Computed values

In2Au5Sb2 (space group P-3m1) by GGA-PBEsol → volume 22 Å³ per atom